DFT results

GGA-PBEsol predicts that Tl knocked out of InSb has a Frenkel energy of 2.28 eV.